With RPBE ΔSCF on r²SCAN+rVV10 geometries, we obtain for a surface Co atom (bonded to 9 Co, and to W of the adsorbate; 0.2 Å below the adsorbate-free surface's top heavy atom) beside intact adsorbed WF6 on bare Co(0001) (coverage 1.19 per nm²) (remark: its lab check passed, but had no case like this; partly dissociated, with a bond stretched by over 18%; about the mean of a spin-split line) a Co 2p3/2 core-level shift with respect to the substrate line of 0.05 eV.